DFT results

proton bound to O at the 180° domain wall on (11-20) in R3c LiNbO3, Y-type domain wall, defect charge +1, position (0.25, 0.625, 0.875) referred to the paraelectric parent's rhombohedral cell, one defect per 82 Å² in the wall plane; LDA on r2SCAN+rVV10 geometries (remark: not checked against measurements; the defect changes its form as the wall passes; uncorrected for its images' field, which can attract the wall); energy barrier for the domain wall to step through the defect in the easier direction 0.042 eV; Ea for the wall step through the defect, harder direction 0.082 eV; Ea for domain-wall motion past the defect (overall, easy direction) 0.691 eV; maximum cumulative energy rise as the domain wall passes the defect, harder direction 0.707 eV
a vacancy of N at the 180° domain wall on (10-10) in wurtzite AlN, the zigzag inversion boundary IDB*, at +4% biaxial strain across the polar axis, charge +1, one defect per 94 Å² of wall, wall moving held flat; LDA on r2SCAN+rVV10 geometries (remark: not checked against measurements; uncorrected for its images' field, which can attract the wall); energy barrier for the domain wall to step through the defect in the easier direction 1.573 eV; Ea for the wall step through the defect, harder direction 1.723 eV; Ea for domain-wall motion past the defect (overall, easy direction) 1.961 eV; maximum cumulative energy rise as the domain wall passes the defect, harder direction 1.974 eV
vacancy of oxygen at the 180-degree domain wall on (010) in polar orthorhombic (Pca21) Hf0.5Zr0.5O2, with the tetragonal pattern kept and the polar layers in register, cations ordered in planes that alternate along c, at +1% biaxial strain across the polar axis, charge 0, defect at (0.25, 0.75, 0.25) of the non-polar parent's cell, 3-fold O site, one defect per 53 Å² of wall, wall moving with oxygen staying in its cation tetrahedron; LDA on r2SCAN+rVV10 geometries (remark: not checked against measurements); energy barrier for the domain wall to step through the defect in the easier direction 0.058 eV; Ea for the wall step through the defect, harder direction 0.067 eV; Ea for domain-wall motion past the defect (overall, easy direction) 0.189 eV; maximum cumulative energy rise as the domain wall passes the defect, harder direction 0.198 eV; domain-wall motion barrier without the defect, for the same wall area 0.138 eV
molybdenum substituted for niobium at the 180° domain wall on the (11-20) plane of LiNbO3 (space group R3c), Y-type domain wall, defect charge +1, position (0, 0, 0) referred to the paraelectric parent's rhombohedral cell, one defect per 82 Å² in the wall plane; LDA on r2SCAN+rVV10 geometries (remark: not checked against measurements; uncorrected for its images' field, which can attract the wall); energy barrier for the domain wall to step through the defect in the easier direction 0.204 eV; Ea for the wall step through the defect, harder direction 0.205 eV; Ea for domain-wall motion past the defect (overall, easy direction) 0.235 eV; maximum cumulative energy rise as the domain wall passes the defect, harder direction 0.237 eV
Be-for-Zn substitution at the (21-30) 180° domain wall of wurtzite-structure ZnO, IDB* with kinks 2.5 u.c. apart, migration step = shift of the existing kinks, q = 0, A_wall = 89 Å² per defect; HSE06 on r2SCAN+rVV10 geometries (remark: not checked against measurements); energy barrier for the domain wall to step through the defect in the easier direction 0.630 eV; Ea for the wall step through the defect, harder direction 0.633 eV; Ea for domain-wall motion past the defect (overall, easy direction) 0.630 eV; maximum cumulative energy rise as the domain wall passes the defect, harder direction 0.633 eV; domain-wall motion barrier without the defect, for the same wall area 0.486 eV
Mg-doped 180° (010) domain wall (Mg on the Hf site) in the polar orthorhombic Pca2_1 phase of Hf0.5Zr0.5O2, Pbca-like wall with tetragonal mode reversed and polar layers in registry, layered cation order along c, q = -2, defect at (0, 0, 0) in the nonpolar parent cell, one defect per 53 Å² of wall, wall motion with O passing through the cation plane; r2SCAN on r2SCAN+rVV10 geometries (remark: not checked against measurements; uncorrected for its images' field, which can attract the wall); energy barrier for the domain wall to step through the defect in the easier direction 0.911 eV; Ea for the wall step through the defect, harder direction 0.960 eV; Ea for domain-wall motion past the defect (overall, easy direction) 0.927 eV; maximum cumulative energy rise as the domain wall passes the defect, harder direction 0.960 eV
Y-for-Al substitution at the (21-30) 180° domain wall of wurtzite-structure AlN, inversion domain boundary (IDB*) stepping via migration of its kinks, kink spacing 2½ cells, +2% biaxial strain normal to the polar axis, q = 0, 82 Å² of wall per defect; HSE06 on r2SCAN+rVV10 geometries (remark: not checked against measurements); energy barrier for the domain wall to step through the defect in the easier direction 0.629 eV; Ea for the wall step through the defect, harder direction 0.652 eV; Ea for domain-wall motion past the defect (overall, easy direction) 0.979 eV; maximum cumulative energy rise as the domain wall passes the defect, harder direction 1.047 eV; domain-wall motion barrier without the defect, for the same wall area 0.824 eV
La-doped 180° (010) domain wall (La on the Hf site) in the polar orthorhombic Pca2_1 phase of HfO2, with the tetragonal pattern kept and the polar layers in register, at -1% biaxial strain across the polar axis, charge -1, defect at (0, 0, 0) of the non-polar parent's cell, one defect per 53 Å² of wall, wall moving with oxygen staying in its cation tetrahedron; r2SCAN+rVV10 (remark: not checked against measurements; the wall slides freely from some places; uncorrected for its images' field, which can attract the wall); energy barrier for the domain wall to step through the defect in the easier direction 0.035 eV; Ea for the wall step through the defect, harder direction 0.607 eV; Ea for domain-wall motion past the defect (overall, easy direction) 0.509 eV; maximum cumulative energy rise as the domain wall passes the defect, harder direction 0.797 eV
a vacancy of Pb paired with a vacancy of O at the 180° domain wall on (100) in tetragonal PbTiO3, with a and b clamped to SrTiO3, charge 0, defect at (0, 0, 0) and (-0.5, 0, -0.5) of the non-polar parent's cell, one defect per 65 Å² of wall, wall moving held flat; PBEsol on r2SCAN+rVV10 geometries (remark: not checked against measurements); energy barrier for the domain wall to step through the defect in the easier direction 0.278 eV; Ea for the wall step through the defect, harder direction 0.587 eV; Ea for domain-wall motion past the defect (overall, easy direction) 0.555 eV; maximum cumulative energy rise as the domain wall passes the defect, harder direction 0.956 eV; domain-wall motion barrier without the defect, for the same wall area 0.317 eV
tetragonal Mg-doped PbTiO3 with the Mg_Ti–V_O pair sitting at its 180° (100) domain wall, a and b lattice-matched to SrTiO3, defect complex of charge 0 at fractional coordinates (0.5, 0.5, 0.5) and (0.5, 0.5, 0) of the nonpolar parent phase, one per 65 Å² of wall, flat-wall motion imposed; r2SCAN+rVV10 (remark: not checked against measurements; the defect partly reverses its neighbours); energy barrier for the domain wall to step through the defect in the easier direction 0.170 eV; Ea for the wall step through the defect, harder direction 0.177 eV; Ea for domain-wall motion past the defect (overall, easy direction) 0.421 eV; maximum cumulative energy rise as the domain wall passes the defect, harder direction 0.618 eV
N-doped 180° (100) domain wall (N on the O site) in the polar orthorhombic Pca2_1 phase of Hf0.5Zr0.5O2, tetragonal mode preserved across the wall, polar layers in registry, layered cation order along c, q = -1, defect at (0.25, 0.75, 0.25) in the nonpolar parent cell, 3-fold coordinated O site, one defect per 51 Å² of wall, wall motion with O remaining in its cation tetrahedron; PBEsol on r2SCAN+rVV10 geometries (remark: not checked against measurements; the fixed cell favours places midway through a step; depends on the cell's width; uncorrected for its images' field, which can attract the wall); energy barrier for the domain wall to step through the defect in the easier direction 0.227 eV; Ea for the wall step through the defect, harder direction 0.341 eV; Ea for domain-wall motion past the defect (overall, easy direction) 0.360 eV; maximum cumulative energy rise as the domain wall passes the defect, harder direction 0.391 eV
Ge-for-Al substitution at the (10-10) 180° domain wall of wurtzite-structure AlN, inversion boundary IDB* with zigzag structure, defect with q = +1, periodic wall area 93 Å² per defect, wall moved without bending; LDA on r2SCAN+rVV10 geometries (remark: not checked against measurements; uncorrected for its images' field, which can attract the wall); energy barrier for the domain wall to step through the defect in the easier direction 3.181 eV; Ea for the wall step through the defect, harder direction 3.310 eV; Ea for domain-wall motion past the defect (overall, easy direction) 3.295 eV; maximum cumulative energy rise as the domain wall passes the defect, harder direction 3.310 eV